formula, space group, system, functional, remark, shortest B-P bond (at the B core) [Å], longest B-P bond (at the B core) [Å], B-B bond length (at the B core) [Å]
boron phosphide, F-43m, "perfect 60° dislocation, Burgers vector 1/2⟨110⟩, line along ⟨110⟩, glide plane (111), core structure: glide set, with a 5/7 ring and a single period, dipole array with cores 16 Å apart", r²SCAN, "not checked against measurements; the cell has little or no gap, so it may not be converged", 1.87, 2.17, 1.69